DFT results

DFT (r2SCAN) run on NaSr2IO6 (space group P2_1/c) finished: highest phonon frequency = 748 cm-1, highest longitudinal phonon frequency at gamma = 748 cm-1, mean phonon frequency = 335 cm-1, Debye temperature of the mean phonon frequency = 643 K, widest phonon gap = 125 cm-1, zero point energy = 62.3 meV/atom
r2SCAN+rVV10 run on BiTeS (space group C2/m) (remark: has imaginary modes; may be too low, without LO-TO splitting) finished: highest phonon frequency = 296 cm-1